| Compound | Space group | System | Method | Lowest zone-center optical phonon frequency (negative if imaginary) [1/cm] |
|---|---|---|---|---|
| SrAg2Zn2 | No. 139 | - | DFT-LDA | 68.46 |
| cubic potassium antimonide | - | at 1 GPa | GGA-PBE | 66.94 |
| 2H-gallium arsenide | - | at 1 GPa | SevenNet-l3i5 (machine-learned potential) | 61.71 |
| GaSb (gallium antimonide) | No. 123 | at 1.5 GPa | PET-OMAD-S (machine-learned potential) | 55.66 |
| Li4AgI5 | No. 139 | - | PET-MAD-S 1.6 (machine-learned potential) | 30.19 |
| Ni2AgCuIn2 | Amm2 | - | MACE-MPA-0 (machine-learned potential) | 36.94 |
| ordered Sn0.2Ge0.2Si0.6 | No. 160 | - | GFN1-xTB (tight binding) | 31.84 |
| TiTaMoAl | F-43m | - | PET-OMat-S (machine-learned potential) | 143.5 |